When B₂H₆ on the pristine bixbyite Y₂O₃ (111) surface (intact molecule, surface coverage 0.52 nm^-2) is calculated with r²SCAN+rVV10 (remark: at best metastable, as a reacted form is lower in r2SCAN+rVV10), the d_min(H_ads-Y_surf) is 2.48 angstrom and the maximum adsorption-induced B–H bond length change is 0.028 angstrom.